Computed values

LaAg2AlIn (space group P4/mmm) was studied in revTPSS (remark: doubtful: it includes the strain energy of another functional's geometry), where its enthalpy of formation equals -0.30 eV atom⁻¹.

Within vdW-DF2, Ti7Fe4Co2 (space group C2/m) (remark: doubtful: it includes the strain energy of another functional's geometry) is found to have an enthalpy of formation of -0.22 eV atom⁻¹.

A two-dimensional (2D) nanosheet of orthorhombic NbWSSe3 (space group Pmn21, No. 31) (1 layer) was studied in PET-OMat-S (machine-learned potential) (remark: doubtful: it includes the strain energy of another functional's geometry), where its enthalpy of formation equals -0.77 eV atom⁻¹.

Within PET-OMat-S (machine-learned potential), orthorhombic Mo2W2PdPt7 (space group Pmm2, No. 25) is found to have an enthalpy of formation of -0.33 eV atom⁻¹.

Within r²SCAN, orthorhombic BaMgLaBiO5 (space group Imm2, No. 44) is found to have an enthalpy of formation of -2.69 eV atom⁻¹.

monoclinic AlVNb2O8 (space group Cm, No. 8) was studied in WC (remark: doubtful: it includes the strain energy of another functional's geometry), where its enthalpy of formation equals -2.73 eV atom⁻¹.

Within PBEsol, tetragonal Cs2CdGeTe4 (space group I-42m, No. 121) is found to have an enthalpy of formation of -0.59 eV atom⁻¹.

Within PET-MAD-S 1.6 (machine-learned potential), tetragonal Sc3AgIn2 (space group P4/mmm, No. 123) is found to have an enthalpy of formation of -0.45 eV atom⁻¹.

Within r²SCAN, ScIn3Zn2N2 (space group Amm2) is found to have an enthalpy of formation of -0.22 eV atom⁻¹.

Within PBEsol, tetragonal Zr5Ti2N7 (space group I4/mmm, No. 139) is found to have an enthalpy of formation of -1.88 eV atom⁻¹.

tetragonal V2Sn (space group I4/mmm, No. 139) was studied in HSE06 (remark: doubtful: it includes the strain energy of another functional's geometry), where its enthalpy of formation equals -0.15 eV atom⁻¹.

monoclinic Nb2CoSi2 (space group C2/m, No. 12) was studied in MACE-MPA-0 (machine-learned potential), where its enthalpy of formation equals -0.68 eV atom⁻¹.